{"compound": "Ca3Al2Sn2", "space_group": "Immm", "method": "DFT-r2SCAN", "density of states at the Fermi energy [per eV per atom]": 0.26}
{"compound": "tetragonal TlNi2Se2", "space_group": "I4/mmm", "method": "DFT-r2SCAN", "density of states at the Fermi energy [per eV per atom]": 0.51}
{"compound": "tetragonal Ca2Pt3GaSi4", "space_group": "P-4m2", "method": "DFT-r2SCAN", "density of states at the Fermi energy [per eV per atom]": 0.35}
{"compound": "tetragonal Ti2VCo3", "space_group": "P4/mmm", "method": "DFT-r2SCAN", "density of states at the Fermi energy [per eV per atom]": 0.44}
{"compound": "CaRhPdAl5", "space_group": "Imm2", "method": "DFT-r2SCAN", "density of states at the Fermi energy [per eV per atom]": 0.43}
{"compound": "hexagonal Y3Mg3Pt2Ag", "space_group": "P-62m", "method": "DFT-r2SCAN", "density of states at the Fermi energy [per eV per atom]": 0.77}
{"compound": "tetragonal FeCo3Al2", "space_group": "P4/mmm", "method": "DFT-r2SCAN", "density of states at the Fermi energy [per eV per atom]": 0.22}
{"compound": "tetragonal Ti5In4Al", "space_group": "P4/mmm", "method": "DFT-r2SCAN", "density of states at the Fermi energy [per eV per atom]": 0.59}
{"compound": "tetragonal Sr2CoCuN", "space_group": "P4/mmm", "method": "DFT-r2SCAN", "density of states at the Fermi energy [per eV per atom]": 0.45}
{"compound": "Y4Sn3", "space_group": "I-43d", "method": "DFT-r2SCAN", "density of states at the Fermi energy [per eV per atom]": 0.098}
{"compound": "cubic Sc3ZrP3", "space_group": "P213", "method": "DFT-r2SCAN", "density of states at the Fermi energy [per eV per atom]": 0.72}
{"compound": "La2Ni3Zn2", "space_group": "C2/m", "method": "DFT-r2SCAN", "density of states at the Fermi energy [per eV per atom]": 0.59}